First-principles data

At the vdW-DF3-opt2 level, calcium trisulfide (Aea2) shows a mean electron effective mass of 0.63 m_e. At the revM11 level, Br$_{6}$Na$_{2}$SnSr (R3) shows a computed smallest direct gap of 8.649 eV. According to PET-MAD-S 1.6 (machine-learned potential), B$_{2}$GaP$_{3}$ (P3m1) (-1.6% biaxial strain in the (0001) plane) has an energy relative to the unstrained cell of 6.351 meV/atom and a mean in-plane stress, positive in tension of -4.587 GPa. According to PBEsol, AlAs$_{2}$B (Pmm2) (+3% biaxial strain in the (001) plane) has a lowest optical phonon at the zone centre (negative if imaginary) of 71.16 cm⁻¹. According to r2SCAN, CdPbSe$_{2}$ (R$\bar{3}$m) (+2% uniaxial strain along [0001]) has a computed band gap of 0.74 eV. According to TM, AlIn$_{4}$Sb$_{5}$ (R3m) has a volume of 33.3 Å³/atom. At the r2SCAN level, Sc4As3Te (Cmmm) shows a volume of 21.7 Å³/atom. At the HSE06 level, AlHfIrMg (F$\bar{4}$3m) shows a formation energy of -0.78 eV/atom.